Calculated properties

* La2(C3H2O6)3·6H2O (R32): r2SCAN + spin-orbit coupling SOC-induced valence-band spin splitting 10 meV, CB spin splitting 0.00 meV
* PdCu2Cl4 (I4/m): r2SCAN + spin-orbit coupling SOC-induced valence-band spin splitting 0.00 meV, spin-splitting parameter α of the valence band 0.00 eV Å, CB spin splitting 0.00 meV, conduction-band spin-splitting coefficient α 0.00 eV Å
* C2H8AuBrN4S2 (C2/c): r2SCAN + spin-orbit coupling SOC-induced valence-band spin splitting 0.00 meV, spin-splitting parameter α of the valence band 0.00 eV Å, CB spin splitting 0.00 meV, conduction-band spin-splitting coefficient α 0.00 eV Å
* C20H14N2O2 (P21/c): r2SCAN + spin-orbit coupling SOC-induced valence-band spin splitting 0.00 meV, spin-splitting parameter α of the valence band 0.00 eV Å, CB spin splitting 0.00 meV, conduction-band spin-splitting coefficient α 0.00 eV Å
* orthorhombic antiperovskite Ba3GeO: r2SCAN + spin-orbit coupling SOC-induced valence-band spin splitting 0.00 meV, spin-splitting parameter α of the valence band 0.00 eV Å, CB spin splitting 0.00 meV, conduction-band spin-splitting coefficient α 0.00 eV Å
* PbY2O4 (Fd-3m): r2SCAN + spin-orbit coupling SOC-induced valence-band spin splitting 0.00 meV, spin-splitting parameter α of the valence band 0.00 eV Å, CB spin splitting 0.00 meV, conduction-band spin-splitting coefficient α 0.00 eV Å
* K2CdZn2Te4 (C2/m): r2SCAN + spin-orbit coupling SOC-induced valence-band spin splitting 0.00 meV, spin-splitting parameter α of the valence band 0.00 eV Å, CB spin splitting 0.00 meV, conduction-band spin-splitting coefficient α 0.00 eV Å
* C13H14Cl2N2O2RuS (P-1): r2SCAN + spin-orbit coupling SOC-induced valence-band spin splitting 0.00 meV, spin-splitting parameter α of the valence band 0.00 eV Å, CB spin splitting 0.00 meV, conduction-band spin-splitting coefficient α 0.00 eV Å
* Ga2BiS4 (P4/nnc): r2SCAN + spin-orbit coupling SOC-induced valence-band spin splitting 0.00 meV, spin-splitting parameter α of the valence band 0.00 eV Å, CB spin splitting 0.00 meV, conduction-band spin-splitting coefficient α 0.00 eV Å
* HfBaNa2F8 (P2/m): r2SCAN + spin-orbit coupling SOC-induced valence-band spin splitting 0.00 meV, spin-splitting parameter α of the valence band 0.00 eV Å, CB spin splitting 0.00 meV, conduction-band spin-splitting coefficient α 0.00 eV Å
* Be2TlCsF8 (C2/m): r2SCAN + spin-orbit coupling SOC-induced valence-band spin splitting 0.00 meV, spin-splitting parameter α of the valence band 0.00 eV Å, CB spin splitting 0.00 meV, conduction-band spin-splitting coefficient α 0.00 eV Å
* C5H9NOS (P21/c): r2SCAN + spin-orbit coupling SOC-induced valence-band spin splitting 0.00 meV, spin-splitting parameter α of the valence band 0.00 eV Å, CB spin splitting 0.00 meV, conduction-band spin-splitting coefficient α 0.00 eV Å
* Pt3TeO8 (P63mc): r2SCAN + spin-orbit coupling SOC-induced valence-band spin splitting 11 meV, spin-splitting parameter α of the valence band 0.12 eV Å, CB spin splitting 41 meV, conduction-band spin-splitting coefficient α 0.24 eV Å
* Ga2LiRbBr8 (R-3): r2SCAN + spin-orbit coupling SOC-induced valence-band spin splitting 0.00 meV, spin-splitting parameter α of the valence band 0.00 eV Å, CB spin splitting 0.00 meV, conduction-band spin-splitting coefficient α 0.00 eV Å
* C16H14O6 (Pba2): r2SCAN + spin-orbit coupling SOC-induced valence-band spin splitting 0.00 meV, CB spin splitting 0.00 meV
* SnK (I41/acd): r2SCAN + spin-orbit coupling SOC-induced valence-band spin splitting 0.00 meV, spin-splitting parameter α of the valence band 0.00 eV Å, CB spin splitting 0.00 meV, conduction-band spin-splitting coefficient α 0.00 eV Å
* AgK2RbO2 (Pnnm): r2SCAN + spin-orbit coupling SOC-induced valence-band spin splitting 0.00 meV, spin-splitting parameter α of the valence band 0.00 eV Å, CB spin splitting 0.00 meV, conduction-band spin-splitting coefficient α 0.00 eV Å
* TiAgTlBr6 (P312): r2SCAN + spin-orbit coupling SOC-induced valence-band spin splitting 95 meV, CB spin splitting 0.00 meV, conduction-band spin-splitting coefficient α 0.08 eV Å
* AgLaBaTeSe2 (Cmcm): r2SCAN + spin-orbit coupling SOC-induced valence-band spin splitting 0.00 meV, spin-splitting parameter α of the valence band 0.00 eV Å, CB spin splitting 0.00 meV, conduction-band spin-splitting coefficient α 0.00 eV Å
* CuNaKBr3 (P21/m): r2SCAN + spin-orbit coupling SOC-induced valence-band spin splitting 0.00 meV, spin-splitting parameter α of the valence band 0.00 eV Å, CB spin splitting 0.00 meV, conduction-band spin-splitting coefficient α 0.00 eV Å
* SrBa5Te6 (C2/m): r2SCAN + spin-orbit coupling SOC-induced valence-band spin splitting 0.00 meV, spin-splitting parameter α of the valence band 0.00 eV Å, CB spin splitting 0.00 meV, conduction-band spin-splitting coefficient α 0.00 eV Å
* Zr2CaBaO6 (Imm2): r2SCAN + spin-orbit coupling SOC-induced valence-band spin splitting 0.00 meV, CB spin splitting 6 meV, conduction-band spin-splitting coefficient α 0.12 eV Å
* Ir2Ba3H12 (P-3m1): r2SCAN + spin-orbit coupling SOC-induced valence-band spin splitting 0.00 meV, spin-splitting parameter α of the valence band 0.00 eV Å, CB spin splitting 0.00 meV, conduction-band spin-splitting coefficient α 0.00 eV Å
* In3NaK2Cl6 (C2/m): r2SCAN + spin-orbit coupling SOC-induced valence-band spin splitting 0.00 meV, spin-splitting parameter α of the valence band 0.00 eV Å, CB spin splitting 0.00 meV, conduction-band spin-splitting coefficient α 0.00 eV Å